Crystal & Case & Functional & Remark & Result \\
\hline
bond scission in SiClCH3* giving CH3* and SiCl* on C49-TiSi2(021) terminated by Si atoms (lattice constants a < c < b) & - & harmonic transition-state theory on rev-vdW-DF2 & this method missed its lab check on barriers & log₁₀ of the forward rate constant kf (s⁻¹) at 200 °C 0.4; log₁₀ of the forward rate constant kf (s⁻¹) at 300 °C 2.5; log₁₀ of the forward rate constant kf (s⁻¹) at 400 °C 3.9; log10 of the reverse reaction rate per site in s⁻¹ at unit coverages and 300 °C -1.4 \\
dissociation of adsorbed Mo(NH)Br into adsorbed MoNBr and H on Mo/N-terminated β-Mo2N(001) & - & harmonic transition-state theory on rev-vdW-DF2 & this method missed its lab check on barriers & log₁₀ of the forward rate constant kf (s⁻¹) at 200 °C 3.3; log₁₀ of the forward rate constant kf (s⁻¹) at 300 °C 5.0; log₁₀ of the forward rate constant kf (s⁻¹) at 400 °C 6.2; log10 of the reverse reaction rate per site in s⁻¹ at unit coverages and 300 °C 3.7 \\
reaction Ru(dmbd)(CO)3* → Ru(CO)3* + dmbd* on Ru(0001) precovered with 7.5 H per nm² & 1.59 nm² cell, dmbd: 2,3-dimethylbutadiene & harmonic transition-state theory on rev-vdW-DF2 & this method missed its lab check on clean surfaces' barriers; a ligand is bound by another atom than usual; DFT didn't follow the whole path; may be too fast, as any rise to the separated fragments isn't counted & log₁₀ of the forward rate constant kf (s⁻¹) at 200 °C -0.2; log₁₀ of the forward rate constant kf (s⁻¹) at 300 °C 2.2; log₁₀ of the forward rate constant kf (s⁻¹) at 400 °C 4.0 \\
reaction Rh(acac)(CO)2* + O* → Rh(acac)(CO)* + CO2* on Rh(111) precovered with 7.6 O per nm² & 1.57 nm² cell, acac: acetylacetonate & harmonic transition-state theory on r²SCAN+rVV10//rev-vdW-DF2 & the same calculation in rev-vdW-DF2 missed its lab check on clean surfaces' barriers; the layer rearranges into a higher form than its reference, and a lower one may exist; the search may have missed a lower arrangement of the layer; the barrier may be too low, as DFT didn't follow the whole path; DFT didn't follow the whole path; the slab's lower magnetic state isn't used; may be too fast, as any rise to the separated fragments isn't counted & lg(kf/s⁻¹) at 200 °C, site-normalised, unit coverages 5.0; lg(kf/s⁻¹) at 300 °C, site-normalised, unit coverages 6.4; lg(kf/s⁻¹) at 400 °C, site-normalised, unit coverages 7.5 \\